Simulation summary

| Crystal | Symmetry | Case | Theory | Remark | Result | experiment |
|---|---|---|---|---|---|---|
| Ba16ZrSn7O32 | C2/m | - | r2SCANh | - | theoretical band gap with spin-orbit coupling 4.55 eV; density 6.58 g/cm³; energy above competing phases 0 meV/atom | - |
| zirconium monogermanide (ZrGe) | Pnma, No. 62 | - | r2SCAN | - | density 7.23 g/cm³; energy above competing phases -27 meV/atom; cohesive energy 5.66 eV/atom; states at Fermi level 0.17 per eV per atom | - |
| ilmenite-type MgSnO3 | R-3 | - | G0W0 with the Bethe-Salpeter equation (from r2SCAN) | estimated for the indirect exciton, with the direct one at 5.25 eV | theoretical optical gap by G0W0 and the Bethe-Salpeter equation 5.04 eV | MgSnO3 (phase not stated): optical gap = 3.38 eV (film, direct allowed, spray-deposited from 1:1 Mg:Sn solution, annealed at 500 C, Tauc plot) |
| rock-salt InAs | Fm-3m | (311) surface | r2SCAN | - | surface energy 0.5 J/m2 | InAs (F-43m): surface energy = 0.43 J/m² (single crystal, (110) face, indentation) |
| Bi8Gd4Ni3 | P-42m, No. 111 | - | r2SCAN | - | mean surface energy of the equilibrium shape 0.73 J/m²; share of the equilibrium shape on its main form of face 48 %; flatness of the equilibrium shape 1.03; elongation of the equilibrium shape 1; sphericity of the equilibrium shape 0.95; formation energy of a 5 nm particle -0.405 eV per atom | - |
| BaCuSn2 | Cmcm, No. 63 | (1 1 0)-oriented surface | r2SCAN | - | adsorption energy of H by r2SCAN -0.13 eV; adsorption energy of S by r2SCAN -1.79 eV; adsorption energy of H less that of S by r2SCAN 1.67 eV | - |
| AuPd2Te6 | P-31m, No. 162 | - | r2SCAN+rVV10 | - | density 8.72 g/cm³; energy above competing phases 6 meV/atom; cohesive energy 3.33 eV/atom; states at Fermi level 0.55 per eV per atom | - |
| Ag2Se4W | I-42m, No. 121 | (0 0 1)-oriented surface | r2SCAN+rVV10 | - | surface energy 0.2 J/m2 | - |
| α-germanium monotelluride | - | - | r2SCAN+rVV10 | - | density 6.12 g/cm³; energy above competing phases 24 meV/atom; cohesive energy 3.33 eV/atom | density = 6.19 g/cm³ (298 K), cohesive energy = 589 kJ/mol (heats of formation) |
| SbV2 | I4/mmm, No. 139 | - | r2SCAN | - | bulk modulus 89 GPa | - |
| Co3IrSc2 | P63/mmc, No. 194 | (10-10)-oriented surface | r2SCAN | - | work function 3.4 eV | - |
| AlFe14V | Cmmm, No. 65 | (1 1 1)-oriented surface, slab: large | RPBE | - | adsorption energy of O by RPBE -1.311 eV | - |
| barium metatantalate (BaTa2O6) | Pmma, No. 51 | - | HSE06 | - | theoretical least direct gap 4.68 eV; theoretical band gap with spin-orbit coupling 4.05 eV; density 7.78 g/cm³; energy above competing phases 30 meV/atom | BaTa2O6 (hexagonal, P6/mmm): density = 7.65 g/cm³ (experimental density); BaTa2O6 (orthorhombic): band gap = 4.1 eV; BaTa2O6 (tetragonal, P4/mbm): band gap = 3.8 eV |
| CaIrNi | Imma, No. 74 | - | r2SCAN | - | density 9.86 g/cm³; energy above competing phases 20 meV/atom; cohesive energy 5.01 eV/atom; states at Fermi level 0.65 per eV per atom | - |
| AgW7Se16 | Cm | - | r2SCAN+rVV10 | the magnetic order is undecided | largest atomic moment 0.30 μB; magnetisation 0.01 T; size of the spin polarisation at Fermi level 9 %; lead of parallel spins over the best other order 0.0 meV per magnetic atom | - |
| copper zinc silicon sulfide (Cu2ZnSiS4) | Pc, No. 7 | - | HSE06 | - | theoretical least direct gap 3.05 eV; density 3.94 g/cm³; energy above competing phases -27 meV/atom | Cu2ZnSiS4 (orthorhombic, Pmn21): density = 3.964 g/cm³ (calculated from X-ray cell); Cu2ZnSiS4 (wurtz-stannite, Pmn21): smallest direct gap = 3.32 eV (300 K) |